DFT results

Ba3Nb8H2O11 [I4/mmm, No. 139]
functional: r²SCAN
formation energy: -2.29 eV per atom

BiSe2 (bismuth diselenide) [P-3m1, No. 164]
functional: r²SCAN+rVV10
formation energy: -0.18 eV per atom

Na3LiP2O7 [C2221, No. 20]
functional: r²SCAN+rVV10
formation energy: -2.50 eV per atom

Ba5Zr4O12 [I4/mmm]
functional: GGA-PBEsol
formation energy: -3.17 eV per atom

NaBiMg2ZnTe5 [R3m, No. 160]
functional: rev-vdW-DF2
formation energy: -0.61 eV per atom

Sn7Ge15IrO44(PO4) [P1, No. 1]
functional: r²SCANh
formation energy: -1.75 eV per atom

ZnTh2N2 [I4/mmm, No. 139]
functional: r²SCAN
formation energy: -1.34 eV per atom

Cu3(BO3)2 (tricopper diborate) [P-1, No. 2]
functional: r²SCAN+U+rVV10
formation energy: -1.57 eV per atom

HfNbC2 [R-3m]
functional: GGA-PBEsol
formation energy: -0.83 eV per atom

Lu4Sc4GaAl7O24 [P-1, No. 2]
functional: HSE06
formation energy: -3.33 eV per atom

LiScO2 [I41/amd]
functional: HSE06
formation energy: -3.13 eV per atom

CoPt2O [C2/m, No. 12]
functional: r²SCAN
formation energy: -0.35 eV per atom

Ba6Mg19In4 [F-43m, No. 216]
functional: r²SCAN
formation energy: -0.19 eV per atom

Cs2Hg3C22 [C2/m, No. 12]
functional: r²SCAN
formation energy: -0.04 eV per atom

Ge4Re3Te3 [Im-3m, No. 229]
functional: r²SCAN+rVV10
formation energy: 0.10 eV per atom

Ti2SnO5 [Pbam, No. 55]
functional: r²SCAN
formation energy: -2.74 eV per atom